Computed values

WC gives Pt8SeS7 (P1) (remark: doubtful: it includes the strain energy of another functional's geometry) a ΔE_mix vs. P42/m PtS and P42/m PtSe of 7.648 meV per atom.